amorphous Hf0.6Mg0.4O1.6/4H-SiC gate stack by r2SCAN with hybrid band edges (remark: a learned potential made the glass; this method failed a lab check: barrier for electrons) -> conduction band offset (CBO, barrier for electrons) 0.804 eV
film of orthorhombic GeSe(001) on tetragonal AlInP2(001) [zincblende (100)] by r2SCAN+rVV10 -> work of separation 0.69 J/m2, shortest interatomic distance across the interface 2.34 Å, interface dipole potential step ΔV -0.08 eV
Mo5Si3 on Ga2AsSb(001) by r2SCAN with HSE06 band edges (remark: this method failed its lab check) -> electron injection barrier 0.16 eV, hole injection barrier 0.25 eV
film of cubic NbN(100) on tetragonal AgYTe2(001) by r2SCAN+rVV10 -> shortest interatomic distance across the interface 2.37 Å, interface dipole potential step ΔV -1.23 eV
tetragonal MgSiAs2(001)/cubic ZnSe(100) heterojunction, coincidence cell 2 by r2SCAN+rVV10 (remark: not checked against measurements) -> hole barrier from the film into the substrate 0.29 eV, electron barrier from the substrate into the film -0.04 eV
Ti3Cu4 on O-terminated diamond(001) by r2SCAN with HSE06 band edges (remark: this method failed its lab check) -> electron injection barrier 2.85 eV, hole injection barrier 2.45 eV
film of cubic ZrC(100) on tetragonal Co2B(101) by r2SCAN+rVV10 -> work of separation 3.59 J/m2, shortest interatomic distance across the interface 1.66 Å, Φ(film) − Φ(substrate) -0.47 eV
largely disordered AgPb in contact with amorphous ZrO2, with 7 interfacial O atoms per nm² by r2SCAN (remark: a learned potential made the glass; this method failed its lab check) -> gate electrode EWF 4.811 eV
In(101) on In2O3(11−20) (corundum structure) by r2SCAN+rVV10 with HSE06 band edges -> electron injection barrier -0.68 eV
TiSi2 on GaAs(110) by r2SCAN -> interfacial energy per unit area (γ_int) 1.23 J/m2
crystalline Nb3Zr in contact with amorphous HfSiO4, with 4.5 interfacial O atoms per nm² by r2SCAN with HSE06 band edges (remark: a learned potential made the glass; doubtful) -> hole injection barrier 4.734 eV
film of monoclinic Cu2SiS3(010) on rhombohedral GeSb2Te4(0001) by r2SCAN+rVV10 -> work of separation 0.25 J/m2, shortest interatomic distance across the interface 2.72 Å, interface dipole potential step ΔV 0.68 eV
NbCo2Ga on β-Ga2O3(100) by r2SCAN with HSE06 band edges (remark: this method failed its lab check) -> electron injection barrier 0.83 eV, hole injection barrier 3.35 eV
Cu(001) on baryte-structured BaSO4(100) by r2SCAN+rVV10 -> interface distance d_int 1.69 Å
film of cubic Al(100) on monoclinic Al2O3(100) by r2SCAN+rVV10 (remark: this method failed a lab check: work of separation) -> work of separation 0.35 J/m2
film of monoclinic NbAs2(001) on rhombohedral BaTiO3(11-20) by r2SCAN+rVV10 (remark: this method failed a lab check: work of separation) -> work of separation 1.67 J/m2
AuIn2 on BAs(001) by r2SCAN -> interfacial energy per unit area (γ_int) 0.58 J/m2
Al0.5Ga0.5N–Al0.25Ga0.75N heterointerface, strained to GaN (0001) by HSE06 + SOC -> electron barrier from the first layer into the second layer -0.339 eV, computed bandgap of the first layer 4.121 eV, computed bandgap of the second layer 3.683 eV
TiZn2 on InGaP2(001) by r2SCAN with HSE06 band edges (remark: this method failed its lab check) -> electron injection barrier 0.75 eV, hole injection barrier 0.98 eV
amorphous SiO2/predominantly crystalline HfO2 with an oxide layer of 75% lead and 25% samarium by r2SCAN with HSE06's opening (remark: a learned potential made the glass; 4f levels left out) -> computed slab energy gap (E_c − E_v) 4.024 eV
R3m GeTe(11-20) on P63/m Si3N4(11-20) by r2SCAN+rVV10 with HSE06 band edges -> hole barrier from the film into the substrate 3.04 eV, electron barrier from the substrate into the film -2.04 eV
Ir(001) on rhombohedral trifluoride-structured AlF3(11−20) by r2SCAN+rVV10 with HSE06 band edges -> electron injection barrier 3.51 eV
Au on Ga2AsSb(001) by r2SCAN -> interfacial energy per unit area (γ_int) 0.30 J/m2
P-3m1 SnSe2(0001) on P-3m1 HfSe2(0001) by r2SCAN+rVV10 -> work of separation 0.30 J/m2, shortest interatomic distance across the interface 3.79 Å, interface dipole potential step ΔV -0.02 eV